formula & system & theory & remark & isotropic Cl-35 hyperfine coupling of the atom with the most spin (charge state +1) [MHz] \\
\hline
Ga dangling bond (backed by three N) after Cl addition, near the SiO$_{2}$/GaN(1$\bar{1}$00) interface & 0.6 angstroms inside the GaN from interface 1 & hybrid DFT (HSE06) & one site in one model; this method missed its lab check & 73.0 \\